Computed values

aminated monoclinic HfO2(001), with 3.8 bridging NH2 and 3.8 bridging OH per nm², reaction N-H* + MoCl5 → N-MoCl4* + HCl, 1.06 nm² cell, gas at 10 Pa / transition-state theory on optB88-vdW//r²SCAN+rVV10 (remark: r2SCAN+rVV10 missed its lab check on sticking probabilities; other bonds change too; the adsorbed molecule has a nearly broken bond; the slab has a lower form; with estimated vibrations) / base-10 logarithm of the per-site net rate in s⁻¹ at 150 °C, assuming no competing reactions 2.2 / base-10 logarithm of the per-site net rate in s⁻¹ at 250 °C, assuming no competing reactions 3.9 / base-10 logarithm of the per-site net rate in s⁻¹ at 350 °C, assuming no competing reactions 4.0 / base-10 logarithm of the per-site net rate in s⁻¹ at 450 °C, assuming no competing reactions 3.7
TiN(111) surface with 1 ML of F at the lattice positions of the next N layer, reaction F* + HfCp(NMe2)3 → NMe2* + Hf(C5H5)F(NMe2)2 (HfCp(NMe2)3 = (cyclopentadienyl)tris(dimethylamido)hafnium), simulation cell cross-section 0.93 nm² / rev-vdW-DF2//r²SCAN+rVV10 (remark: r2SCAN+rVV10 missed its lab check on barriers; a lower path may exist; a structure isn't fully relaxed; crowded by its periodic images) / energy barrier with respect to the adsorbed state 2.62 eV / apparent activation energy relative to the separated reactants 2.04 eV